Formula & Symmetry & Case & Functional & Remark & Result \\
\hline
KGaGeS4 & I-4 & - & DFT (LDA) & - & m$_{e}$* 0.39 m₀ \\
montroydite (HgO) & - & biaxially strained by -2% in the (001) plane & r²SCAN+D3(BJ) & - & lowest optical-branch frequency at the BZ center (negative for an imaginary mode) 34.97 cm-1 \\
GaZn$_{2}$Ti$_{3}$ & P4/mmm & biaxially strained by +1.5% in the (001) plane & DFT (r2SCAN) & - & ε$_{zz}$ (z normal to the (001) plane) -2.149 % \\
AlSb & F-43m & +1.5% biaxial strain in the (110) plane, other dimensions held & DFT (r2SCAN) & - & ⟨d$_{NN}$⟩ 2.696 Å; minimum first-shell distance around Sb 2.696 Å; distance from antimony to the furthest atom in its first coordination sphere 2.708 Å \\
Bi$_{2}$LuO$_{4}$Cl & P4/mmm & - & PET-OMat-S (machine-learned potential) & - & lowest optical-branch frequency at the BZ center (negative for an imaginary mode) 53.41 cm-1 \\
BiOsBa$_{2}$O$_{6}$ & R$\bar{3}$ & external pressure of 3 GPa & DFT (r2SCAN) & not the ground state & V/N 15.1 Å³/atom \\
Ni$_{2}$Te & Cmcm & biaxially strained by +1.5% in the (010) plane & rVV10 & - & V/N 18.4 Å³/atom \\
Ga$_{5}$IrHf & P4/mmm & - & DFT-PBEsol & without LO-TO splitting & highest-frequency Γ mode without LO–TO splitting 250 cm-1 \\
Ag$_{2}$RhTi & I4/mmm & external pressure of 1.5 GPa & hybrid DFT (HSE06) & - & DOS within ~0.2 eV of E$_{F}$ 0.321 states/eV per atom; average band velocity magnitude at E$_{F}$ 5.004 10⁵ m/s \\
ordered Lu$_{2}$CS$_{0.5}$Se$_{0.5}$ & P$\bar{6}$m2 & - & DFT-PBEsol & - & crystal density 9.922 g/cm3; ⟨d$_{NN}$⟩ 2.519 Å; lattice constant a 3.584 Å; lattice constant c 12.56 Å; average nearest-neighbor distance at the 3-coordinate Lu site 2.430 Å \\
B2 RuV & - & - & vdW-DF-cx & - & DOS within ~0.2 eV of E$_{F}$ 1.633 states/eV per atom; average band velocity magnitude at E$_{F}$ 2.979 10⁵ m/s \\
Pt$_{3}$Hf$_{5}$ & P$\bar{4}$m2 & - & PET-MAD-S 1.6 (machine-learned potential) & - & lowest optical-branch frequency at the BZ center (negative for an imaginary mode) 49.39 cm-1 \\
ordered Mg$_{0.6}$Zn$_{0.2}$Cd$_{0.2}$ & Cm & - & PET-MAD-S 1.6 (machine-learned potential) & doubtful: the cell and its end members may not have kept one structure & mixing enthalpy with respect to Immm Mg$_{3}$Zn$_{2}$ and Immm Mg$_{3}$Cd$_{2}$ 9.972 meV per atom \\
ordered Mg$_{0.2}$Cd$_{0.2}$Hg$_{0.6}$Se & R3m & - & hybrid DFT (HSE06) & - & calculated band-gap energy 0.56 eV \\
Ga$_{2}$Au$_{2}$ScSr & P$\bar{3}$m1 & - & DFT-PBEsol & without LO-TO splitting & highest-frequency Γ mode without LO–TO splitting 220 cm-1 \\
Rb2PdF5 & P4/mmm & at 7.5 GPa & DFT (LDA) & - & calculated band-gap energy 0.00 eV \\